* BaSnHfZrO<sub>6</sub> (Fmm2, #42): r2SCAN calculated electronic band gap 3.44 eV
* C54 titanium digermanide: PBE+rVV10L (remark: doubtful: it includes the strain energy of another functional's geometry) ΔH<sub>f</sub> -0.48 eV per atom
* Sc<sub>3</sub>Pb(100) (I4/mmm, #139), 6.5 Å film: PBEsol average nearest-neighbour interatomic distance 3.078 Å, film thickness (nucleus to nucleus) 4.407 Å, shortest nearest-neighbor distance 3.050 Å
* KNaI2 (R-3m), (11-20) surface, 7.1 Å film: PBE+D4 electron affinity 2.04 eV
* D019 NbCo<sub>3</sub>(0001), 8.3 Å film: PBE average nearest-neighbour interatomic distance 2.483 Å, film thickness (nucleus to nucleus) 6.133 Å, shortest nearest-neighbor distance 2.452 Å
* indium arsenide, (110)-oriented film, about 9 Å thick, with N for the outermost As: PBE0@PBE calculated electronic band gap 0.66 eV
* HfZrAuGa<sub>3</sub> (R3m, #160), Zn<sub>Ga</sub>, 1 in 12: PBE average DOS within approximately ±0.4 eV of the Fermi level 0.620 states/eV per atom
* face-centered cubic cobalt(110), 6.2 Å film: r2SCAN magnetic moment per atom 1.86 Bohr magnetons per atom
* Hg<sub>3</sub>STe<sub>2</sub> (P3m1, #156): SCAN calculated HOMO-LUMO gap 0.000 eV
* wurtzite magnesium oxide (P6<sub>3</sub>mc, #186), neutral Cu<sub>i</sub>, 36-atom cell, O-rich: PBEsol E<sub>f</sub> 5.07 eV
* RhCo<sub>2</sub>(10-10) (P-3m1, #164), 4.5 Å film: PBEsol work function φ 5.04 eV
* gold: PET-OMat-S (machine-learned potential) bulk modulus B<sub>0</sub> 131 GPa [expt.: bulk modulus 165 GPa (typical value)]